DFT results

GGA-PBE run on AlInGa2N2As2 (Pmm2), 1 + 1 superlattice finished: ΔEf = -0.15 eV atom⁻¹